DFT results

r2SCAN-D4//ωB97X-D3(BJ) gives gaseous Ru(C2H4) (name: (ethylene)ruthenium) (remark: the singlet is spin-contaminated, so the true gap is probably about twice this) a singlet energy relative to the triplet (without ZPE) of 0.38 eV.
harmonic transition-state theory on rev-vdW-DF2 predicts that TiF<sub>4</sub>(ads) + AlH<sub>3</sub>(ads) → AlH<sub>3</sub>F(ads) + TiF<sub>3</sub>(ads) on Al-terminated γ-TiAl(110) (remark: this method missed its lab check on barriers; a bond is so stretched that an adsorbate may be little more than its pieces) has a 300 °C reverse rate constant per site at unit coverages, log10(k/s⁻¹) of 9.3.
ωB97M-V//ωB97X-D3(BJ) predicts that the gas-phase reaction H2O + Si(CH3)(OSiH3)3 → CH4 + Si(OH)(OSiH3)3 (second reactant: a molecular model of a methyl; surface modeled: a low-k organosilicate) (remark: not checked against measurements) has a Δ<sub>r</sub>H(298 K) of -104.8 kJ mol⁻¹, a ΔG<sub>rxn</sub> (100 °C, 1 bar) of -108.5 kJ mol⁻¹, a ΔG<sub>rxn</sub> (200 °C, 1 bar) of -108.8 kJ mol⁻¹, a ΔG<sub>rxn</sub> (300 °C, 1 bar) of -109.0 kJ mol⁻¹ and a ΔG<sub>rxn</sub> (400 °C, 1 bar) of -109.0 kJ mol⁻¹.
r2SCAN predicts that an O-vacancy defect in an electrode/orthorhombic Hf<sub>0.5</sub>Zr<sub>0.5</sub>O<sub>2</sub>/electrode sandwich (both electrodes TiN(111), extra O: 5.6 atoms nm⁻²) (interface 1, 1.5 Å from the electrode's outermost plane, site bonded to 2 Hf and 3 Ti, 6.3×10¹³ /cm²) (remark: one site in one model; the defect moves or rebonds away from this site; not checked against measurements) has a defect formation energy at the electrode Fermi level, referenced to O<sub>2</sub> molecules of 5.27 eV, an energy cost of moving oxygen from this site to an interstitial site deep in the electrode (negative when favourable) of 6.40 eV, an energy cost of moving oxygen from this site into an existing nitrogen vacancy in the electrode (negative when favourable) of 0.34 eV and an E(O moved to nearer interface) − E(O at this site) of 0.65 eV.